Relaxed structures from a DFT study of a Si vacancy near the interface of HfO2/SiO2 on Si0.5Ge0.5(001) strained to Si

They can include metastable forms and reference structures, such as a clean host or a free molecule. Learned potentials proposed many of the starting structures, and made any amorphous part.

A periodic cell (Ge40H4Hf33O130Si81, charge -1, net moment 1 μB), relaxed in r2SCAN:
288
Lattice="10.8885 0 0 0 10.8885 0 1.0953 -0.3708 38.3968" pbc="T T T"
O 2.801 2.732 0.011
O 8.262 8.111 0.06
Si 3.992 3.84 0.198
Si 9.416 9.254 0.176
Si 1.552 1.724 0.299
Si 1.924 7.039 0.276
Si 3.975 9.419 0.288
Si 7.167 6.953 0.378
Si 7.438 1.794 0.464
Si 9.067 3.603 0.48
Si 2.763 0.072 1.549
Si 0.153 8.089 1.478
Si 8.421 0.023 1.604
Si 5.595 2.727 1.582
Si 2.979 5.471 1.609
Ge 5.547 8.195 1.573
Ge 10.914 2.774 1.71
Si 8.251 5.397 1.725
Si 4.199 1.359 2.95
Ge 1.504 4.18 3.011
Si 9.708 6.779 2.979
Ge 1.458 9.507 2.951
Ge 6.955 9.584 2.979
Ge 9.691 1.302 3.148
Ge 6.868 4.074 3.114
Ge 4.263 6.811 3.084
Si 2.862 2.723 4.341
Si 8.322 8.156 4.337
Si 5.528 0.005 4.39
Si 11.009 5.476 4.442
Si 2.868 8.215 4.397
Si 8.298 2.715 4.468
Ge 0.153 10.82 4.537
Ge 5.569 5.448 4.574
Ge 6.921 1.333 5.821
Ge 1.554 1.401 5.841
Si 9.67 4.087 5.825
Ge 1.518 6.835 5.789
Si 4.214 9.543 5.825
Ge 4.128 4.028 5.875
Ge 7.016 6.867 5.874
Ge 9.546 9.484 5.889
Si 2.89 0.021 7.237
Si 10.995 2.72 7.227
Si 8.349 5.437 7.243
Si 2.853 5.492 7.226
Si 5.55 8.177 7.246
Ge 11.026 8.164 7.241
Si 8.194 -0.009 7.323
Ge 5.557 2.665 7.289
Si 9.635 1.349 8.612
Ge 1.49 4.127 8.59
Ge 6.962 4.09 8.646
Si 4.197 6.818 8.614
Ge 1.547 9.519 8.625
Ge 9.657 6.814 8.672
Ge 4.235 1.268 8.77
Ge 6.782 9.536 8.804
Si 11.001 -0.016 9.965
Si 8.265 2.643 10.028
Si 2.93 2.846 9.988
Si 5.575 5.478 9.999
Ge 11.077 5.484 10.107
Si 8.332 8.223 10.078
Ge 3.176 8.427 10.107
Ge 5.128 10.576 10.564
Ge 1.603 1.351 11.214
Ge 9.612 4.053 11.396
Ge 6.954 6.839 11.408
Ge 1.669 6.938 11.382
Ge 6.906 1.283 11.486
Si 4.312 4.132 11.46
Si 9.699 9.564 11.467
Si 3.242 0.101 12.425
Ge 11.113 2.651 12.709
Si 8.336 5.511 12.85
Si 3.012 5.569 12.802
Si 11.134 8.234 12.791
Ge 5.671 8.369 12.827
Si 8.347 -0.015 12.912
Si 5.688 2.791 12.885
Ge 1.844 9.667 13.862
Ge 1.602 4.121 13.998
Si 4.31 1.345 14.123
Ge 9.803 1.293 14.224
Si 9.763 6.87 14.167
Ge 7.03 4.143 14.329
Ge 4.314 6.94 14.301
Ge 7.095 9.532 14.476
Si 2.686 2.54 15.338
Si 10.948 5.247 15.345
Si 0.677 0.207 15.388
Si 8.779 2.987 15.494
Si 3.369 8.812 15.48
Si 5.133 10.486 15.5
Si 5.922 5.822 15.636
Si 8.321 7.869 15.774
O 1.608 1.444 15.913
O 9.879 4.126 15.969
O 7.143 6.791 16.124
H 0.815 5.886 16.446
O 3.152 3.314 16.703
O 8.238 2.229 16.843
O 11.32 10.214 16.761
H 5.333 0.08 16.9
O 2.591 8.674 16.96
O 5.174 5.47 17.051
O 9.005 8.107 17.269
Si 1.377 9.374 17.789
Si 2.665 3.397 18.24
O 6.542 3.596 18.239
Si 7.924 2.757 18.332
O 10.118 5.939 18.339
O 1.141 3.996 18.375
Si 5.37 4.692 18.436
Si 9.882 7.533 18.504
O 11.318 8.279 18.523
O 9.294 3.5 18.834
O 2.742 1.93 18.894
O 3.885 4.236 18.94
Si 10.582 4.511 18.959
O 2.021 10.296 18.964
O 7.521 1.542 19.304
O 5.983 5.61 19.63
Si 2.119 0.779 19.816
O 9.102 7.777 19.948
O 0.615 1.291 20.2
O 6.718 10.106 20.313
O 10.807 4.739 20.542
Si 7.587 0.581 20.582
O 9.178 0.275 20.789
Si 6.432 5.207 21.131
O 2.972 0.595 21.181
Si 10.452 1.053 21.376
O 7.881 4.557 21.409
Si 9.255 8.011 21.545
Hf 6.05 8.819 21.625
O 5.334 4.172 21.77
O 6.424 6.675 21.848
O 10.407 8.981 21.948
O 7.121 1.243 21.975
O 3.301 5.779 21.994
Hf 9.778 4.488 22.135
O 10.087 2.435 22.226
O 4.2 8.251 22.22
O 9.376 6.598 22.4
O 7.904 8.581 22.365
O 2.894 3.163 22.488
Si 3.935 4.383 22.517
O 1.6 7.719 22.484
O 11.123 0.309 22.657
Si 3.064 7.205 22.702
O 5.456 10.286 22.902
Hf 3.183 1.055 23.088
O 11.337 4.831 23.476
Hf 0.747 9.258 23.461
O 2.643 9.98 23.614
Hf 7.629 6.647 23.652
Hf 6.624 0.869 23.857
O 4.937 1.962 23.904
O 1.644 1.836 24.067
O 3.886 4.614 24.177
O 6.516 5.023 24.154
Hf 10.485 1.563 24.275
O 8.457 1.999 24.336
O 8.905 4.883 24.279
O 3.393 7.223 24.378
O 5.929 7.628 24.378
Hf 1.893 3.848 24.505
Hf 4.491 9.211 24.454
O 11.508 7.848 24.994
Hf 10.472 6.051 25.061
O 8.771 7.468 25.114
O 10.681 10.627 25.06
O 6.267 10.166 25.221
Hf 7.55 3.624 25.343
Hf 5.085 5.939 25.316
O 3.762 0.347 25.402
O 11.042 3.086 25.588
O 1.421 5.497 25.797
O 6.622 1.691 25.868
Hf 4.58 2.208 26.045
O 2.76 3.03 26.233
O 5.63 4.026 26.262
Hf 2.2 7.333 26.345
O 3.758 8.787 26.36
O 6.738 6.29 26.659
O 3.801 6.036 26.84
O 9.829 6.012 26.936
O 8.649 9.784 26.852
Hf 6.866 -0.227 27.085
Hf 8.34 7.598 27.111
Hf 10.567 10.439 27.118
O 1.499 0.791 27.182
O 8.035 3.772 27.239
O 1.323 9.135 27.203
Hf 3.065 10.487 27.24
O 9.965 1.469 27.37
Hf 0.977 2.729 27.488
O 4.733 0.911 27.687
O 6.533 8.841 27.892
Hf 6.546 4.929 28.223
O 1.985 6.919 28.404
O 10.01 7.956 28.355
O 7.303 1.151 28.521
O 10.428 3.93 28.533
Hf 8.915 2.511 28.715
O 2.276 3.804 28.651
O 4.94 3.69 28.789
Hf 3.417 5.483 28.828
O 8.061 6.185 28.878
Hf 9.992 5.868 29.086
O 5.26 6.407 29.179
O 2.808 9.736 29.208
O 10.657 10.347 29.202
Hf 0.868 8.524 29.316
Hf 5.631 1.897 29.539
O 0.953 1.881 29.678
O 7.331 3.481 29.738
Hf 5.793 8.346 29.721
O 5.447 10.508 30
O 3.758 1.526 30.224
O 11.104 6.946 30.446
Hf 2.383 2.984 30.534
O 9.31 1.893 30.606
O 2.936 5.126 30.712
O 7.405 8.208 30.702
Hf 10.928 0.501 30.919
Hf 3.644 10.383 30.861
O 9.563 4.68 31.067
O 4.436 8.489 31.224
O 0.934 9.372 31.224
O 5.871 2.526 31.575
Hf 7.954 3.256 31.734
O 1.97 0.868 31.929
O 1.077 3.702 31.981
Si 10.598 4.514 32.29
Si 7.733 8.406 32.273
O 3.521 3.392 32.403
O 7.094 4.937 32.412
O 9.193 7.841 32.529
Hf 11.185 7.883 32.491
O 9.903 0.102 32.607
O 2.414 7.226 32.593
O 7.489 9.955 32.64
Hf 2.535 5.196 32.797
O 7.824 1.707 32.947
Si 4.851 2.614 32.854
O 11.255 5.825 32.955
O 3.229 9.848 33.03
O 6.522 7.596 33.091
O 4.279 1.124 33.204
Si 8.429 0.252 33.255
Si 2.764 0.486 33.324
O 4.741 5.954 33.269
Hf 4.072 7.962 33.302
O 9.775 3.591 33.381
Si 6.391 5.944 33.429
O 5.444 3.33 34.193
O 11.189 8.731 34.279
O 1.93 0.783 34.634
O 2.459 5.204 34.752
O 7.189 5.84 34.845
O 8.274 0.073 34.875
Si 9.988 3.436 35.053
O 3.429 7.614 35.15
O 11.511 2.88 35.392
O 8.781 2.515 35.567
O 9.65 4.92 35.578
O 9.257 7.466 35.579
O 3.486 2.536 35.653
Si 5.113 2.797 35.724
Si 10.753 8.14 35.716
O 6.195 1.563 35.829
Si 1.957 1.95 35.777
Si 8.493 6.054 35.811
Si 2.45 6.452 35.784
Si 7.809 1.245 35.89
O 11.826 6.976 36.041
O 5.438 3.779 36.982
O 10.81 9.2 36.97
O 1.858 1.244 37.226
O 2.854 5.879 37.247
O 7.885 5.946 37.307
O 8.136 0.791 37.389
H 10.619 3.64 37.531
H 5.683 9.619 37.452
O 3.956 7.936 38.225

A periodic cell (Ge40H4Hf33O130Si81, charge -2), relaxed in r2SCAN:
288
Lattice="10.8885 0 0 0 10.8885 0 1.0953 -0.3708 38.3968" pbc="T T T"
O 8.27 8.148 0.038
Si 3.996 3.88 0.199
Si 9.422 9.293 0.176
Si 1.56 1.764 0.307
Si 1.929 7.083 0.285
Si 3.976 9.47 0.277
Si 7.171 6.998 0.38
Si 7.442 1.834 0.474
Si 9.068 3.646 0.479
Si 0.157 8.134 1.486
Si 2.775 0.118 1.556
Si 8.431 0.065 1.608
Si 5.598 2.772 1.587
Si 2.987 5.516 1.612
Ge 5.554 8.256 1.563
Ge 10.922 2.825 1.705
Si 8.259 5.444 1.725
Si 4.203 1.414 2.966
Ge 1.509 4.227 3.018
Si 9.71 6.825 2.991
Ge 1.472 9.55 2.956
Ge 6.963 9.633 2.987
Ge 9.707 1.348 3.146
Ge 6.874 4.123 3.116
Ge 4.27 6.875 3.074
Si 5.535 0.057 4.402
Si 2.87 2.787 4.361
Si 8.327 8.207 4.351
Si 2.873 8.257 4.413
Ge 0.176 -0.017 4.535
Si 8.311 2.762 4.462
Si 0.129 5.524 4.453
Ge 5.58 5.524 4.558
Ge 6.936 1.394 5.819
Si 9.675 4.132 5.833
Ge 1.521 6.877 5.817
Si 4.22 9.59 5.84
Ge 1.572 1.444 5.853
Ge 4.132 4.141 5.873
Ge 7.01 6.925 5.893
Ge 9.571 9.539 5.885
Ge 5.579 2.784 7.237
Si 11.009 2.767 7.23
Si 8.353 5.492 7.247
Si 8.228 0.046 7.305
Si 2.906 0.068 7.257
Si 2.861 5.57 7.29
Si 5.553 8.239 7.279
Ge 11.022 8.206 7.26
Si 9.652 1.398 8.616
Ge 1.498 4.152 8.624
Ge 1.536 9.568 8.646
Ge 4.268 1.411 8.689
Ge 6.958 4.169 8.661
Si 4.197 6.922 8.705
Ge 9.64 6.859 8.7
Ge 6.832 9.61 8.781
Si 10.994 0.024 9.987
Si 8.303 2.721 10.013
Si 2.912 2.831 10.013
Si 5.559 5.528 10.047
Ge 11.053 5.498 10.104
Si 8.298 8.254 10.099
Ge 3.061 8.479 10.24
Ge 5.339 -0.017 10.355
Ge 1.762 1.172 11.252
Ge 9.643 4.06 11.428
Ge 1.603 6.908 11.43
Ge 6.994 1.386 11.498
Si 4.294 4.131 11.47
Ge 6.868 6.936 11.473
Si 9.695 9.565 11.479
Si 3.517 10.491 12.19
Ge 11.179 2.555 12.669
Si 2.985 5.547 12.826
Si 8.288 5.509 12.842
Si 11.094 8.218 12.843
Si 8.326 -0.034 12.925
Si 5.637 2.751 12.902
Ge 5.462 8.48 12.876
Ge 1.86 9.638 13.852
Si 4.252 1.163 13.98
Ge 1.599 4.059 14.001
Ge 9.815 1.262 14.212
Si 9.725 6.829 14.179
Ge 7.009 4.107 14.326
Ge 4.285 6.897 14.345
Ge 7.054 9.509 14.497
Si 2.701 2.433 15.276
Si 10.935 5.2 15.324
Si 0.677 0.151 15.374
Si 8.778 2.954 15.467
Si 3.34 8.761 15.513
Si 5.097 10.458 15.521
Si 5.905 5.781 15.63
Si 8.287 7.839 15.77
O 1.6 1.392 15.918
O 9.865 4.093 15.981
O 7.101 6.774 16.138
H 0.802 5.848 16.424
O 3.202 3.201 16.657
O 8.231 2.193 16.823
O 11.309 10.179 16.773
H 5.247 0.112 16.909
O 2.584 8.631 17.016
O 5.171 5.411 17.054
O 8.976 8.056 17.281
Si 1.353 9.333 17.8
Si 2.684 3.319 18.178
Si 7.941 2.712 18.311
O 6.568 3.564 18.272
O 1.162 3.938 18.335
O 10.121 5.887 18.347
Si 5.369 4.636 18.429
Si 9.866 7.482 18.494
O 11.292 8.238 18.54
O 9.318 3.436 18.83
O 2.74 1.863 18.868
O 3.889 4.152 18.918
Si 10.606 4.45 18.923
O 1.972 10.242 19.009
O 7.542 1.494 19.289
O 5.952 5.568 19.638
Si 2.106 0.743 19.808
O 9.093 7.721 19.956
O 0.616 1.292 20.211
O 6.731 10.072 20.317
O 10.83 4.672 20.519
Si 7.594 0.552 20.574
O 9.182 0.246 20.811
Si 6.426 5.17 21.125
O 2.963 0.578 21.181
Si 10.456 1.034 21.379
O 7.883 4.537 21.411
Si 9.258 7.975 21.541
Hf 6.055 8.78 21.611
O 5.337 4.135 21.785
O 6.416 6.638 21.849
O 7.116 1.222 21.964
O 3.307 5.755 22
O 10.398 8.955 21.957
Hf 9.793 4.465 22.103
O 10.084 2.411 22.241
O 4.202 8.229 22.233
O 9.391 6.567 22.41
O 7.902 8.537 22.365
O 2.883 3.147 22.495
Si 3.935 4.357 22.521
O 1.601 7.696 22.486
O 11.134 0.289 22.659
Si 3.064 7.181 22.704
O 5.476 10.247 22.896
Hf 3.168 1.036 23.079
O 11.334 4.809 23.471
Hf 0.747 9.238 23.458
Hf 7.628 6.611 23.643
O 2.646 9.958 23.615
Hf 6.621 0.847 23.842
O 4.931 1.933 23.892
O 1.639 1.819 24.075
O 3.885 4.586 24.184
O 6.51 4.993 24.16
Hf 10.481 1.546 24.274
O 8.452 1.971 24.339
O 8.902 4.859 24.288
O 3.391 7.197 24.381
O 5.929 7.598 24.38
Hf 4.496 9.184 24.443
Hf 1.887 3.83 24.504
O 11.504 7.833 24.993
Hf 10.467 6.034 25.05
O 8.763 7.447 25.108
O 10.679 10.609 25.061
O 6.258 10.149 25.221
Hf 7.55 3.601 25.343
Hf 5.082 5.917 25.319
O 3.754 0.335 25.404
O 11.037 3.069 25.59
O 1.415 5.482 25.793
O 6.613 1.674 25.862
Hf 4.574 2.192 26.031
O 2.755 3.015 26.237
O 5.628 4.008 26.274
Hf 2.196 7.318 26.342
O 3.753 8.771 26.354
O 6.732 6.281 26.664
O 3.796 6.022 26.841
O 8.643 9.773 26.847
O 9.828 6.005 26.932
Hf 6.863 -0.232 27.079
Hf 8.338 7.586 27.102
Hf 10.564 10.425 27.118
O 1.495 0.778 27.186
O 8.033 3.763 27.24
O 1.321 9.125 27.201
Hf 3.063 10.475 27.232
O 9.96 1.455 27.373
Hf 0.977 2.718 27.49
O 4.727 0.909 27.685
O 6.523 8.841 27.891
Hf 6.545 4.921 28.225
O 10.011 7.954 28.345
O 1.982 6.911 28.402
O 7.298 1.147 28.519
O 10.426 3.922 28.53
Hf 8.913 2.503 28.714
O 2.272 3.801 28.653
O 4.936 3.695 28.806
Hf 3.419 5.477 28.832
O 8.063 6.18 28.876
Hf 9.994 5.864 29.081
O 5.26 6.407 29.181
O 2.81 9.729 29.205
O 10.655 10.341 29.204
Hf 0.869 8.519 29.314
Hf 5.627 1.892 29.541
O 0.953 1.877 29.679
O 7.333 3.477 29.737
Hf 5.79 8.348 29.721
O 5.443 10.513 30.005
O 3.754 1.526 30.223
O 11.101 6.946 30.442
Hf 2.381 2.985 30.538
O 9.311 1.89 30.605
O 2.928 5.128 30.714
O 7.405 8.22 30.698
Hf 10.927 0.498 30.92
Hf 3.636 10.383 30.86
O 9.566 4.68 31.062
O 4.433 8.492 31.222
O 0.94 9.371 31.223
O 5.87 2.529 31.574
Hf 7.955 3.26 31.734
O 1.97 0.871 31.93
O 1.076 3.701 31.985
Si 10.597 4.517 32.289
Si 7.735 8.411 32.27
O 3.521 3.396 32.403
O 7.094 4.942 32.408
O 9.195 7.843 32.52
Hf 11.188 7.886 32.495
O 9.904 0.106 32.609
O 2.415 7.229 32.592
O 7.493 9.957 32.648
Hf 2.535 5.199 32.805
O 7.824 1.709 32.94
Si 4.853 2.62 32.856
O 11.257 5.828 32.951
O 3.229 9.853 33.029
O 6.523 7.6 33.084
O 4.281 1.129 33.202
Si 8.431 0.258 33.262
Si 2.766 0.493 33.327
O 4.743 5.959 33.269
Hf 4.074 7.967 33.303
O 9.769 3.601 33.379
Si 6.393 5.948 33.43
O 5.448 3.34 34.188
O 11.188 8.748 34.27
O 1.933 0.796 34.635
O 2.462 5.224 34.757
O 7.193 5.853 34.842
O 8.273 0.089 34.881
Si 9.987 3.452 35.057
O 3.429 7.631 35.145
O 11.512 2.894 35.381
O 8.776 2.534 35.558
O 3.487 2.557 35.637
O 9.651 4.94 35.568
O 9.258 7.487 35.565
Si 5.114 2.817 35.727
Si 10.752 8.164 35.715
O 6.193 1.579 35.827
Si 1.96 1.967 35.779
Si 8.496 6.075 35.813
Si 2.45 6.473 35.792
Si 7.807 1.264 35.899
O 11.824 6.995 36.027
O 5.444 3.809 36.971
O 10.817 9.229 36.959
O 1.866 1.268 37.227
O 2.857 5.916 37.252
O 7.89 5.978 37.306
O 8.139 0.822 37.395
H 5.662 9.664 37.425
H 10.607 3.67 37.52
O 3.957 7.979 38.219
O 3.901 2.402 38.387

A periodic cell (Ge40H4Hf33O130Si81, charge -4), relaxed in r2SCAN:
288
Lattice="10.8885 0 0 0 10.8885 0 1.0953 -0.3708 38.3968" pbc="T T T"
O 2.84 2.758 0.006
O 8.305 8.134 0.048
Si 4.024 3.874 0.182
Si 9.455 9.282 0.153
Si 1.591 1.748 0.296
Si 1.965 7.071 0.258
Si 4.031 9.45 0.261
Si 7.201 6.984 0.367
Si 7.47 1.815 0.452
Si 9.106 3.624 0.465
Si 2.825 0.102 1.528
Si 0.198 8.121 1.457
Si 8.467 0.05 1.589
Si 5.634 2.763 1.566
Si 3.013 5.5 1.597
Ge 5.594 8.236 1.565
Ge 0.067 2.805 1.7
Si 8.295 5.424 1.701
Si 4.244 1.398 2.944
Ge 1.53 9.526 2.921
Ge 1.545 4.202 3.011
Si 9.755 6.8 2.957
Ge 7.012 9.613 2.974
Ge 9.742 1.324 3.135
Ge 6.917 4.103 3.096
Ge 4.305 6.845 3.063
Si 8.38 8.175 4.324
Si 5.578 0.04 4.373
Si 2.907 2.754 4.354
Si 0.16 5.5 4.436
Si 2.91 8.228 4.398
Ge 0.245 -0.036 4.496
Si 8.348 2.743 4.453
Ge 5.622 5.49 4.544
Ge 6.965 1.375 5.804
Si 9.713 4.103 5.829
Ge 1.545 6.853 5.799
Ge 9.664 9.505 5.828
Si 4.27 9.572 5.802
Ge 1.615 1.405 5.862
Ge 4.168 4.114 5.863
Ge 7.061 6.888 5.865
Si 8.338 0.024 7.216
Ge 5.587 2.737 7.245
Si 11.068 2.754 7.237
Si 8.392 5.463 7.247
Si 5.592 8.207 7.233
Si 2.915 -0.038 7.26
Si 2.912 5.576 7.277
Ge 11.091 8.206 7.275
Si 9.727 1.335 8.593
Ge 1.542 4.166 8.628
Ge 6.954 4.153 8.643
Ge 6.988 9.565 8.634
Ge 4.263 1.335 8.678
Ge 9.726 6.798 8.69
Si 4.129 7.042 8.675
Ge 1.78 9.305 8.742
Si 8.335 2.687 10.01
Si 2.939 2.808 10.004
Si 5.503 5.563 10.014
Si 8.354 8.197 10.046
Si 11.083 10.774 9.962
Ge 5.559 -0.088 10.156
Ge 11.174 5.554 10.18
Ge 1.566 1.324 11.24
Ge 1.851 7.167 11.242
Ge 4.027 9.149 11.18
Ge 9.651 4.083 11.383
Ge 6.951 6.827 11.422
Ge 7 1.355 11.489
Si 4.268 4.152 11.462
Si 9.711 9.516 11.463
Si 2.968 -0.032 12.576
Ge 11.059 2.628 12.698
Si 8.301 5.45 12.817
Si 2.917 5.589 12.773
Si 11.103 8.123 12.778
Si 8.337 -0.064 12.911
Si 5.608 2.747 12.867
Ge 5.616 8.246 12.888
Ge 1.568 4.088 13.992
Ge 1.611 9.593 14.037
Si 4.221 1.271 14.096
Ge 9.756 1.268 14.242
Si 9.699 6.81 14.153
Ge 6.958 4.11 14.311
Ge 4.217 6.869 14.362
Ge 7.039 9.504 14.48
Si 2.644 2.499 15.339
Si 10.893 5.2 15.33
Si 0.561 0.181 15.526
Si 8.706 2.959 15.477
Si 3.276 8.783 15.526
Si 5.06 10.443 15.497
Si 5.844 5.774 15.656
Si 8.27 7.81 15.762
O 1.552 1.42 15.921
O 9.816 4.086 15.955
O 7.063 6.763 16.113
H 0.757 5.841 16.433
O 3.13 3.257 16.708
O 8.181 2.188 16.824
H 5.273 0.063 16.886
O 2.535 8.699 17.031
O 11.248 10.288 16.965
O 5.137 5.412 17.086
O 8.984 8.023 17.247
Si 1.33 9.368 17.906
O 6.527 3.556 18.244
Si 7.893 2.693 18.329
Si 2.644 3.308 18.25
O 10.1 5.858 18.324
O 1.12 3.915 18.376
Si 5.342 4.63 18.469
Si 9.848 7.451 18.499
O 11.276 8.212 18.548
O 9.278 3.415 18.823
O 2.724 1.829 18.873
O 3.861 4.149 18.958
Si 10.562 4.434 18.966
O 1.996 10.218 19.115
O 7.455 1.469 19.268
O 5.953 5.551 19.655
Si 2.157 0.74 19.919
O 9.045 7.673 19.925
O 0.666 1.287 20.296
O 6.743 10.003 20.255
Si 7.617 0.473 20.52
O 10.79 4.68 20.539
O 9.228 0.218 20.6
Si 6.439 5.155 21.154
O 3.031 0.607 21.251
Si 10.408 1 21.366
O 7.889 4.514 21.41
Si 9.274 7.942 21.514
Hf 6.069 8.762 21.619
O 5.348 4.124 21.797
O 6.438 6.633 21.849
O 10.48 8.877 21.814
O 7.251 1.096 21.95
O 3.347 5.727 22.044
O 10.022 2.381 22.197
Hf 9.8 4.428 22.168
O 4.199 8.21 22.212
O 7.944 8.541 22.344
O 9.39 6.549 22.4
O 2.882 3.147 22.485
O 1.608 7.648 22.484
Si 3.956 4.323 22.569
O 10.902 0.197 22.684
Si 3.075 7.158 22.712
O 5.52 10.204 22.878
Hf 3.21 1.116 23.228
Hf 0.737 9.209 23.42
O 11.339 4.761 23.488
O 2.602 9.935 23.602
O 5.112 1.956 23.745
Hf 7.647 6.624 23.656
Hf 6.685 0.807 23.835
O 1.479 1.784 23.979
O 3.947 4.529 24.239
O 6.51 5.019 24.171
Hf 10.413 1.508 24.29
O 8.42 2.017 24.318
O 8.894 4.864 24.29
O 3.397 7.188 24.385
O 5.931 7.613 24.35
Hf 4.467 9.195 24.409
Hf 1.927 3.69 24.562
Hf 10.506 5.992 25.049
O 11.498 7.812 24.963
O 8.771 7.466 25.106
O 10.646 10.578 25.089
O 6.198 10.14 25.226
O 3.734 0.378 25.293
Hf 7.506 3.6 25.341
Hf 5.081 5.951 25.323
O 10.988 3.047 25.626
O 6.585 1.678 25.85
Hf 4.475 2.318 25.791
O 1.425 5.484 25.817
O 5.628 4.076 26.324
Hf 2.179 7.336 26.333
O 3.722 8.811 26.326
O 2.668 3.019 26.384
O 6.713 6.342 26.667
O 8.57 9.81 26.849
O 9.823 6.025 26.935
O 3.799 6.067 26.861
Hf 6.748 -0.172 27.062
Hf 8.311 7.641 27.08
Hf 10.506 10.403 27.119
O 1.433 0.777 27.196
O 8.012 3.789 27.234
O 1.285 9.129 27.187
Hf 3.059 10.551 27.162
O 9.906 1.442 27.4
Hf 0.924 2.723 27.51
O 4.709 0.898 27.645
O 6.483 8.863 27.892
Hf 6.505 4.952 28.203
O 9.994 8.01 28.313
O 1.949 6.927 28.405
O 7.249 1.166 28.536
O 10.365 3.934 28.557
Hf 8.855 2.518 28.688
O 2.17 3.878 28.716
O 4.866 3.763 28.841
Hf 3.396 5.5 28.828
O 8.044 6.206 28.868
Hf 9.968 5.893 29.033
O 5.239 6.441 29.19
O 2.789 9.747 29.152
O 10.63 10.354 29.229
Hf 0.866 8.546 29.282
Hf 5.546 1.915 29.453
O 0.931 1.894 29.705
O 7.277 3.507 29.718
Hf 5.767 8.376 29.699
O 5.388 10.521 30.003
O 3.704 1.534 30.212
O 11.055 6.99 30.436
Hf 2.362 3.016 30.535
O 9.269 1.908 30.601
O 2.938 5.177 30.742
O 7.386 8.256 30.69
Hf 3.574 10.384 30.821
Hf 10.899 0.525 30.905
O 9.522 4.684 31.093
O 4.39 8.498 31.217
O 0.984 9.394 31.213
O 5.838 2.531 31.552
Hf 7.909 3.265 31.684
O 1.951 0.888 31.949
O 1.058 3.731 31.986
Si 10.57 4.531 32.297
Si 7.716 8.446 32.254
O 3.501 3.411 32.416
O 7.08 4.952 32.411
Hf 11.174 7.906 32.444
O 9.179 7.897 32.526
O 9.881 0.116 32.607
O 2.389 7.247 32.603
O 7.457 9.988 32.649
Si 4.84 2.633 32.838
Hf 2.508 5.217 32.782
O 11.229 5.851 32.949
O 7.81 1.745 32.956
O 3.229 9.87 33.044
O 6.517 7.621 33.079
Si 8.409 0.284 33.245
O 4.271 1.156 33.237
Si 2.763 0.506 33.323
O 4.74 5.979 33.279
Hf 4.063 7.985 33.267
O 9.792 3.603 33.414
Si 6.387 5.97 33.418
O 5.445 3.35 34.18
O 11.198 8.745 34.256
O 1.938 0.804 34.646
O 2.454 5.229 34.752
O 7.201 5.872 34.834
O 8.271 0.102 34.872
Si 10 3.46 35.066
O 3.434 7.65 35.142
O 11.522 2.901 35.419
O 8.797 2.54 35.598
O 9.657 4.943 35.6
O 9.27 7.492 35.574
O 3.495 2.57 35.665
Si 5.121 2.829 35.708
Si 10.77 8.165 35.691
O 6.204 1.596 35.839
Si 1.971 1.972 35.78
Si 8.502 6.083 35.8
Si 2.463 6.484 35.767
Si 7.816 1.272 35.89
O 11.839 7.006 36.05
O 10.826 9.234 36.946
O 5.455 3.817 36.964
O 1.888 1.26 37.231
O 2.883 5.914 37.232
O 7.89 5.99 37.3
O 8.143 0.801 37.388
H 5.731 9.631 37.413
H 10.666 3.663 37.521
O 4.013 7.959 38.213
